Simulation summary

r²SCAN predicts that CuCdSn4O6 [Pm] has an average DOS within approximately ±0.4 eV of the Fermi level of 0.115 states/eV per atom, a degree of spin polarisation around E_F of -27.85 % and a highest spin moment of any atom of 0.517 Bohr magnetons.